Relaxed structures from a DFT study of the etch step (*Ge)(*GeH)GeBr2 + Br(g) → (*Ge)GeBr3 + *GeH• (Br• breaking the Ge-Ge chain bond; once the site has reacted with 1 HBr) on Ge(110), with one H on each top Ge atom

They can include metastable forms and reference structures, such as a clean host or a free molecule. Learned potentials proposed many of the starting structures, and made any amorphous part.

A slab (Br3Ge60H24, net moment 1 μB), relaxed in r2SCAN+rVV10 with the first 24 atoms held:
87
Lattice="11.9997 0 0 0 11.3135 0 0 0 27.5" pbc="T T F"
H 2 0.518 6
H 6 0.518 6
H 10 0.518 6
H 0 3.724 6
H 4 3.724 6
H 8 3.724 6
H 2 6.175 6
H 6 6.175 6
H 10 6.175 6
H 0 9.381 6
H 4 9.381 6
H 8 9.381 6
Ge 2 1.414 7.253
Ge 6 1.414 7.253
Ge 10 1.414 7.253
Ge 0 2.828 7.253
Ge 4 2.828 7.253
Ge 8 2.828 7.253
Ge 2 7.071 7.253
Ge 6 7.071 7.253
Ge 10 7.071 7.253
Ge 0 8.485 7.253
Ge 4 8.485 7.253
Ge 8 8.485 7.253
Ge 7.997 4.231 9.243
Ge 3.995 4.271 9.201
Ge 11.98 4.254 9.238
Ge 1.99 5.658 9.23
Ge 6.016 5.663 9.239
Ge 0.011 9.88 9.243
Ge 4.008 9.894 9.226
Ge 2.004 11.304 9.221
Ge 6.011 11.304 9.23
Ge 10.008 11.307 9.244
Ge 9.97 5.679 9.252
Ge 8.003 9.892 9.252
Ge 2.002 1.405 11.2
Ge 5.975 1.419 11.206
Ge 10 1.411 11.237
Ge 0.008 2.827 11.217
Ge 4 2.846 11.153
Ge 7.996 2.822 11.244
Ge 0.01 8.434 11.223
Ge 4.026 8.453 11.194
Ge 2.041 7.018 11.256
Ge 6.027 7.051 11.256
Ge 9.966 7.1 11.259
Ge 7.955 8.586 11.33
Ge 1.92 11.23 13.135
Ge 4.134 4.096 13.24
Ge 0.07 4.233 13.215
Ge 10.05 5.654 13.229
Ge 11.927 9.843 13.195
Ge 3.944 9.873 13.156
Ge 9.988 0.032 13.256
Ge 5.725 0.237 13.339
Ge 8.074 4.219 13.255
Ge 2.11 5.568 13.255
Ge 6.058 5.625 13.259
Ge 7.857 10.094 13.359
Ge 4.451 2.101 14.721
Ge 2.179 1.282 15.103
Ge 3.983 8.469 15.139
Ge 10.256 1.444 15.226
Ge 0.267 2.797 15.168
Ge 2.01 7.053 15.194
Ge 5.994 7.096 15.217
Ge 9.979 7.106 15.186
Ge 0.006 8.443 15.184
Ge 7.978 8.511 15.222
Ge 8.302 2.869 15.276
H 7.13 1.897 15.366
H 5.115 2.47 16.056
H 2.093 0.374 16.338
H 3.968 9.437 16.347
H 0.297 3.677 16.43
H 9.938 6.227 16.449
H 0.043 9.349 16.426
H 10.245 0.529 16.459
H 8.275 3.794 16.495
H 2.026 6.201 16.475
H 5.969 6.207 16.47
H 8.02 9.32 16.53
Ge 5.674 10.839 17.748
Br 7.628 0.711 18.357
Br 3.921 0.659 18.829
Br 5.859 8.772 18.864

A slab (Br3Ge60H24, net moment 1 μB), relaxed in r2SCAN+rVV10 with the first 24 atoms held:
87
Lattice="11.9997 0 0 0 11.3135 0 0 0 27.5" pbc="T T F"
H 2 0.518 6
H 6 0.518 6
H 10 0.518 6
H 0 3.724 6
H 4 3.724 6
H 8 3.724 6
H 2 6.175 6
H 6 6.175 6
H 10 6.175 6
H 0 9.381 6
H 4 9.381 6
H 8 9.381 6
Ge 2 1.414 7.253
Ge 6 1.414 7.253
Ge 10 1.414 7.253
Ge 0 2.828 7.253
Ge 4 2.828 7.253
Ge 8 2.828 7.253
Ge 2 7.071 7.253
Ge 6 7.071 7.253
Ge 10 7.071 7.253
Ge 0 8.485 7.253
Ge 4 8.485 7.253
Ge 8 8.485 7.253
Ge 2.005 0.002 9.236
Ge 6.001 0 9.239
Ge 9.998 -0.001 9.228
Ge -0.001 4.241 9.233
Ge 4.001 4.238 9.247
Ge 7.998 4.243 9.23
Ge 2 5.651 9.23
Ge 5.999 5.653 9.233
Ge 9.998 5.655 9.232
Ge 0.001 9.906 9.227
Ge 4.003 9.899 9.237
Ge 7.998 9.899 9.236
Ge 1.999 1.416 11.231
Ge 9.992 1.415 11.213
Ge 4.011 2.815 11.247
Ge 7.999 2.836 11.222
Ge 11.995 2.826 11.224
Ge 1.988 7.072 11.214
Ge 5.999 7.063 11.228
Ge 10.001 7.071 11.222
Ge 3.999 8.477 11.223
Ge 7.992 8.484 11.227
Ge 11.994 8.488 11.211
Ge 6.01 1.403 11.255
Ge 0.005 4.23 13.222
Ge 8.034 4.243 13.217
Ge 4.035 4.286 13.21
Ge 1.992 5.67 13.215
Ge 6.045 5.673 13.241
Ge 10.018 5.666 13.219
Ge 4.008 9.886 13.228
Ge 7.983 9.897 13.232
Ge 11.983 9.901 13.196
Ge 2.005 11.284 13.198
Ge 9.984 11.302 13.188
Ge 5.988 -0.001 13.259
H 6.776 1.938 15.058
Ge 1.906 1.336 15.201
Ge 9.969 1.376 15.17
Ge 8.037 2.81 15.176
Ge 11.937 2.764 15.172
Ge 1.965 7.115 15.182
Ge 6.004 7.092 15.216
Ge 10.001 7.09 15.195
Ge 3.987 8.45 15.189
Ge 8.003 8.473 15.208
Ge 11.978 8.502 15.177
Ge 3.425 3.217 15.332
H 2.576 4.299 16.018
H 10.017 0.476 16.411
H 11.968 3.638 16.438
H 7.991 3.659 16.445
H 10.024 6.187 16.441
H 11.987 9.405 16.423
H 1.968 0.496 16.483
H 5.997 6.179 16.455
H 1.924 6.27 16.465
H 3.96 9.329 16.452
H 8.017 9.377 16.452
Ge 5.381 0.329 17.052
Br 4.964 3.044 17.173
Br 7.451 0.534 18.227
Br 3.927 11.129 18.866

A slab (Br3Ge60H24, net moment 1 μB), relaxed in r2SCAN+rVV10 with the first 24 atoms held:
87
Lattice="11.9997 0 0 0 11.3135 0 0 0 27.5" pbc="T T F"
H 2 0.518 6
H 6 0.518 6
H 10 0.518 6
H 0 3.724 6
H 4 3.724 6
H 8 3.724 6
H 2 6.175 6
H 6 6.175 6
H 10 6.175 6
H 0 9.381 6
H 4 9.381 6
H 8 9.381 6
Ge 2 1.414 7.253
Ge 6 1.414 7.253
Ge 10 1.414 7.253
Ge 0 2.828 7.253
Ge 4 2.828 7.253
Ge 8 2.828 7.253
Ge 2 7.071 7.253
Ge 6 7.071 7.253
Ge 10 7.071 7.253
Ge 0 8.485 7.253
Ge 4 8.485 7.253
Ge 8 8.485 7.253
Ge 2.01 0.004 9.226
Ge 4.005 4.231 9.245
Ge 7.987 4.234 9.227
Ge 11.995 4.242 9.224
Ge 2.002 5.648 9.229
Ge 5.995 5.659 9.232
Ge 9.99 5.66 9.233
Ge 0.019 9.912 9.219
Ge 4.006 9.909 9.233
Ge 7.987 9.908 9.233
Ge 10.001 11.295 9.22
Ge 6.001 0.016 9.283
Ge 1.999 1.387 11.235
Ge 9.997 1.382 11.209
Ge 3.996 2.798 11.238
Ge 8.011 2.804 11.207
Ge 11.992 2.799 11.189
Ge 2.01 7.066 11.214
Ge 5.983 7.081 11.218
Ge 10.007 7.161 11.164
Ge 0.026 8.518 11.212
Ge 3.988 8.499 11.222
Ge 7.97 8.522 11.24
Ge 5.993 1.392 11.361
Ge 11.986 4.286 13.102
Ge 8.111 4.354 13.063
Ge 10.062 5.771 13.122
Ge 4.04 4.176 13.238
Ge 2.025 5.602 13.169
Ge 6.033 5.609 13.158
Ge 11.989 9.897 13.235
Ge 9.982 11.312 13.228
Ge 1.975 0.015 13.265
Ge 3.933 9.825 13.284
Ge 7.99 9.878 13.298
Ge 5.936 11.225 13.415
H 6.796 2.347 14.829
Ge 10.011 1.491 15.147
Ge 8.171 3.047 15.063
Ge 11.93 2.95 15.089
Ge 3.989 8.243 15.149
Ge 1.842 1.508 15.199
Ge 1.949 6.961 15.165
Ge 6.039 6.963 15.152
Ge 10.027 7.063 15.181
Ge 0.022 8.444 15.193
Ge 8.002 8.396 15.231
Ge 3.854 2.883 15.333
Ge 5.509 1.067 15.693
H 11.92 3.844 16.339
H 8.021 3.901 16.322
H 1.567 0.654 16.431
H 10.05 0.674 16.441
H 1.906 6.057 16.408
H 6.031 6.05 16.39
H 10.054 6.088 16.371
H 3.83 3.903 16.472
H 4.024 9.002 16.478
H 0.068 9.322 16.455
H 7.964 9.266 16.497
Br 4.047 11.13 17.294
Br 7.161 0.994 17.381
Br 3.21 2.075 18.844

A slab (Br3Ge60H24, net moment 1 μB), relaxed in r2SCAN+rVV10 with the first 24 atoms held:
87
Lattice="11.9997 0 0 0 11.3135 0 0 0 27.5" pbc="T T F"
H 2 0.518 6
H 6 0.518 6
H 10 0.518 6
H 0 3.724 6
H 4 3.724 6
H 8 3.724 6
H 2 6.175 6
H 6 6.175 6
H 10 6.175 6
H 0 9.381 6
H 4 9.381 6
H 8 9.381 6
Ge 2 1.414 7.253
Ge 6 1.414 7.253
Ge 10 1.414 7.253
Ge 0 2.828 7.253
Ge 4 2.828 7.253
Ge 8 2.828 7.253
Ge 2 7.071 7.253
Ge 6 7.071 7.253
Ge 10 7.071 7.253
Ge 0 8.485 7.253
Ge 4 8.485 7.253
Ge 8 8.485 7.253
Ge 2.005 0.003 9.228
Ge 7.997 4.246 9.225
Ge 11.998 4.242 9.234
Ge 2 5.653 9.237
Ge 5.996 5.655 9.233
Ge 9.999 5.655 9.228
Ge 0.008 9.903 9.229
Ge 3.999 9.898 9.239
Ge 7.998 9.898 9.237
Ge 6 11.309 9.234
Ge 10 11.31 9.232
Ge 4 4.238 9.251
Ge 1.998 1.416 11.218
Ge 6.008 1.4 11.246
Ge 9.991 1.414 11.219
Ge 7.995 2.833 11.209
Ge 11.995 2.826 11.224
Ge 1.999 7.055 11.24
Ge 5.987 7.07 11.225
Ge 10.009 7.084 11.206
Ge 0.004 8.488 11.218
Ge 3.995 8.487 11.234
Ge 7.989 8.482 11.228
Ge 4.012 2.811 11.251
Ge 11.997 4.223 13.228
Ge 8.035 4.285 13.163
Ge 2.008 5.63 13.244
Ge 6.03 5.681 13.235
Ge 10.029 5.682 13.191
Ge 3.999 9.903 13.242
Ge 7.972 9.896 13.234
Ge 11.979 9.905 13.204
Ge 1.991 11.296 13.185
Ge 9.967 11.303 13.202
Ge 5.988 0.009 13.255
Ge 4.053 4.237 13.251
Ge 1.879 1.358 15.172
Ge 9.907 1.402 15.173
Ge 11.908 2.765 15.184
Ge 8.098 2.996 15.194
Ge 1.978 7.093 15.193
Ge 5.994 7.097 15.217
Ge 10.003 7.085 15.18
Ge 3.979 8.464 15.206
Ge 8.004 8.465 15.204
Ge 11.988 8.484 15.175
H 6.723 2.354 15.378
Ge 3.593 3.068 15.383
H 2.883 4.17 16.202
H 8.358 3.967 16.346
H 1.899 0.44 16.399
H 9.889 0.527 16.436
H 11.955 3.645 16.446
H 5.989 6.173 16.447
H 10.03 6.178 16.423
H 11.992 9.38 16.427
H 1.937 6.242 16.473
H 3.949 9.344 16.463
H 8.038 9.358 16.457
Br 5.96 0.252 17.256
Ge 4.826 2.284 17.368
Br 6.193 3.778 18.493
Br 3.09 1.911 18.875
